{"compound": "Ru", "space_group": "P6₃/mmc", "system": "[0001] tensile test at a constant confining pressure of 4 GPa, other stresses relaxed, stress and strain measured from the hydrostatically compressed state", "method": "DFT-r2SCAN", "remark": "past the first instability in r2SCAN", "distance between the Ru-Ru neighbours that the load stretches most (at 10% tensile strain) [Å]": 2.791, "distance between the Ru-Ru neighbours that the load stretches most (at 12.5% tensile strain) [Å]": 2.833, "distance between the Ru-Ru neighbours that the load stretches most (at 15% tensile strain) [Å]": 2.874, "distance between the Ru-Ru neighbours that the load stretches most (at 17.5% tensile strain) [Å]": 2.916, "distance between the Ru-Ru neighbours that the load stretches most (at 20% tensile strain) [Å]": 2.958, "distance between the Ru-Ru neighbours that the load stretches most (at 22.5% tensile strain) [Å]": 3.001}
{"compound": "RuAl", "space_group": "Pm3̄m", "system": "shear plane (110), shear direction [11̄1], remaining stresses zero", "method": "DFT-r2SCAN", "remark": "past the first instability in r2SCAN", "distance between the Ru-Ru neighbours that the load stretches most (at 21% shear strain) [Å]": 3.315, "distance between the Ru-Ru neighbours that the load stretches most (at 24.5% shear strain) [Å]": 3.373, "distance between the Ru-Ru neighbours that the load stretches most (at 28% shear strain) [Å]": 3.435}